We ran r2SCAN+rVV10 on CsKIn2Sb8 [C2] and found that its shear modulus is 11 GPa and its Young's modulus is 26 GPa.
We ran r2SCAN+rVV10 on HfOS (hafnium oxysulfide) [I4/m] and found that its shear modulus is 44 GPa and its Young's modulus is 115 GPa.
When Ba2In2O4(O2) [Amm2] is calculated with DFT (r2SCAN), the shear modulus is 46 GPa and the Young's modulus is 120 GPa.
We ran r2SCAN+rVV10 on AlSiP3 [Pnma] and found that its shear modulus is 55 GPa and its Young's modulus is 134 GPa.
When AuSiP [R3m] is calculated with DFT (r2SCAN), the shear modulus is 43 GPa and the Young's modulus is 110 GPa.
When AgCd2GaSe2S2 [Cm] is calculated with r2SCAN+rVV10, the shear modulus is 15 GPa and the Young's modulus is 41 GPa.
When Y2NiRh [Fm-3m] is calculated with DFT-PBEsol, the shear modulus is 38 GPa and the Young's modulus is 102 GPa.
When MgGe3O6 [P312] is calculated with DFT (r2SCAN), the shear modulus is 66 GPa and the Young's modulus is 169 GPa.